compound & case & functional & remark & result \\
\hline
O vacancy with added S near the interface of amorphous Al$_2$O$_3$ on β-Ga$_2$O$_3$($\bar{2}$01) & d$_{int}$ = 1.1 Å (in a-Al$_2$O$_3$, from interface #1) & TASK & one site in one model; a metastable level in HSE06; the glass itself may hold the carrier; the same calculation in HSE06 missed its lab check & (+1/0) defect level above E$_V$ of β-Ga$_2$O$_3$ 0.85 eV \\
interstitial H defect near the a-SiO$_2$/β-Ga$_2$O$_3$ interface with ($\bar{2}$01) orientation & 0.1 Å into the β-Ga2O3 from interface 2, bonded to 1 O at charge +1, bonded to 1 Ga at charge -1 & TASK & one site in one model; a metastable level in HSE06; the H stays a proton, with its electrons on the stack's own atoms; its depth differs with its charge; the same calculation in HSE06 missed its lab check & (0/-1) defect level above E$_V$ of β-Ga$_2$O$_3$ 1.68 eV \\